Crystal  Space group  Case  Theory  Result
Ag4LaMg5  P4/mmm, #123  neutral Ag vacancy (site 1 of 2), 40-atom supercell, referenced to the pure elements  GGA-PBEsol  E_f 0.87 eV
H2HfSe  R3m, #160  As replacing Se, site fraction 1/16  N12  calculated maximum bandgap in the neighbourhood of the Fermi energy 0.285 eV; calculated E_LUMO − E_HOMO 0.000 eV
CNbTa3  P-1, #2  neutral Ta vacancy (site 2 of 3), 30 atoms per supercell  GGA-PBEsol  DOS near E_F (about ±0.4 eV) 0.719 states/eV per atom
ClCoF  -  neutral Cl vacancy in a sheet, 36 atoms per supercell  HISS  calculated maximum bandgap in the neighbourhood of the Fermi energy 0.903 eV; calculated E_LUMO − E_HOMO 0.831 eV; net μ_spin per cell 35 Bohr magnetons; largest on-site spin moment 2.683 Bohr magnetons